DFT results

| compound | space group | case | functional | result |
|---|---|---|---|---|
| Ga1 Ge1 Mn1 | No. 129 | substitutional nickel on the germanium site (NiGe), site fraction 1/8 | r²SCAN | N(E) within ~0.4 eV of E_F 0.425 states/eV per atom; near-E_F spin polarization -18.04 %; net spin magnetic moment per cell 26.36 μ_B; maximum atom-resolved spin moment 3.505 μ_B |
| C1 Mo2 Si1 | No. 187 | (11-20) slab, 7.4 Å slab | MS-B86bl | N(E) within ~0.2 eV of E_F 0.549 states/eV per atom |
| Ta2Pt3S2Se8 | C2/m | - | r2SCAN+D3(BJ) | ΔE_f -0.61 eV per atom |
| Nb1 Ta5 | No. 166 | - | HSE06 | calculated band gap 0.00 eV |